DFT results

We ran QSGW with the vertex on NbPtGa in F4̄3m and found that its QP energy gap at the vertex-corrected QSGW level is 0.61 eV and its minimum vertical gap E_g,dir at the vertex-corrected QSGW level is 0.61 eV.
We ran QSGW with the vertex on MnAlSi in P4/nmm and found that its QP energy gap at the vertex-corrected QSGW level is 0.83 eV and its minimum vertical gap E_g,dir at the vertex-corrected QSGW level is 1.23 eV.
We ran QSGW with the vertex on rutile GeO₂ and found that its QP energy gap at the vertex-corrected QSGW level is 5.10 eV and its minimum vertical gap E_g,dir at the vertex-corrected QSGW level is 5.10 eV. Experiment gives it a band gap of 4.68 eV (rutile).